Computed values

We ran HSE06 on r²SCAN geometries on an In atom (bonded to 5 O; to 6 O without the defect; 2.57 Å from the defect) at an O vacancy (charge 0; the missing O was bonded to 4 In; nearest metals In at 1.5 Å, In at 1.9 Å, In at 2.4 Å, In at 2.6 Å and In at 3.7 Å) in amorphous In-Ga-Zn oxide (In:Ga:Zn = 10:1:1) (remark: such values missed their lab check, which had only other elements; a learned potential made the glass; includes a lasting rearrangement of the glass) and found that its C_Q (e²qQ/h) of ¹¹⁵In is -318 MHz.
When the gas-phase dissociative electron attachment e⁻ + SbH2(OSiMe3) → SbH(OSiMe3) + H⁻ is calculated with PBE0-D3(BJ)//ωB97X-D3(BJ) (remark: not checked against measurements), the 0 K thermochemical threshold energy is 2.03 eV.
When the reaction NiCp(NO)* → Ni(Cp)* + NO* on Al-terminated NiAl(100) is calculated with harmonic transition-state theory on RPBE//rev-vdW-DF2 (remark: it probably has a faster way to split; no saddle, as the path falls straight to the products), the log10 of the backward rate constant in site⁻¹ s⁻¹ at 300 °C and unit coverages is -4.3 and the log₁₀ of the surface reaction probability per collision from the gas phase at 300 °C is 0.0.
We ran r²SCAN+rVV10//rev-vdW-DF2 on the reaction AlF3* → AlF2* + F* on Al-terminated Ni2Al3(10-11) (remark: the same calculation in rev-vdW-DF2 missed its lab check) and found that its barrier height from the adsorbed reactant to the transition state is 0.85 eV and its TS energy vs. gas-phase reactant is -1.98 eV.